Computed values

Within DFT-PBEsol, orthorhombic AlGaO₄Zn [Imma, orthorhombic] (biaxially strained by +2.4% in the (001) plane) is found to have an energy relative to the unstrained cell of 8.313 meV/atom and a mean in-plane stress, positive in tension of 5.663 GPa.
monoclinic NbO₁₄TaY₆ [C2/m, monoclinic] (biaxially strained by -1.5% in the (010) plane) was studied in SevenNet-l3i5+D3(BJ) (machine-learned potential), where its energy relative to the unstrained cell equals 6.068 meV/atom and its mean in-plane stress, positive in tension equals -4.903 GPa.
Within DFT-PBEsol, monoclinic AlGa₃O₆ [Cm, monoclinic] (+2.4% uniaxial strain parallel to [100]) is found to have an energy relative to the unstrained cell of 2.653 meV/atom and a uniaxial stress, positive in tension of 3.731 GPa.
kesterite-type Cu₂MgS₄Sn (biaxially strained by +2% in the (001) plane) was studied in DFT-PBE, where its energy relative to the unstrained cell equals 3.309 meV/atom and its mean in-plane stress, positive in tension equals 1.288 GPa.
orthorhombic O₄VW [Cmmm, orthorhombic] (+2.4% uniaxial strain parallel to [100]) was studied in MACE-MPA-0 (machine-learned potential) (remark: doubtful: it relaxed to a cell whose proportions differ from the given one's by over 8%), where its energy relative to the unstrained cell equals 7.077 meV/atom and its uniaxial stress, positive in tension equals 8.158 GPa.
Within PET-OMat-S (machine-learned potential), tetragonal As₆Ga₇Sb [I-4m2, tetragonal] (biaxially strained by +1.6% in the (001) plane) is found to have an energy relative to the unstrained cell of 3.595 meV/atom and a mean in-plane stress, positive in tension of 1.430 GPa.
Within DFT-PBEsol, B3 OZn (+3% uniaxial strain parallel to [111]) is found to have an energy relative to the unstrained cell of 5.488 meV/atom and a uniaxial stress, positive in tension of 5.272 GPa.
Within DFT-PBEsol, TiTaC [Imma] (+0.75% biaxial strain in the (001) plane) is found to have an energy relative to the unstrained cell of 0.317 meV/atom and a mean in-plane stress, positive in tension of 0.222 GPa.